r2SCAN meta-GGA predicts that AgMgBeAlTe4 (I-4) has a high-frequency dielectric constant ε∞ (r2SCAN) of 6.72. r2SCAN meta-GGA predicts that BiAsO3 (P21/c) has a high-frequency dielectric constant ε∞ (r2SCAN) of 5.02. r2SCAN meta-GGA predicts that RaPbF6 (Cmme) has a high-frequency dielectric constant ε∞ (r2SCAN) of 2.68. r2SCAN meta-GGA predicts that Ba2MoO5 (P4mm) has a high-frequency dielectric constant ε∞ (r2SCAN) of 3.75.